{"compound": "Be1 Cs2 O2", "space_group": "#12", "method": "HSE06", "calculated largest gap near EF [eV]": 3.811, "calculated energy separation between the highest filled and lowest empty states [eV]": 3.811}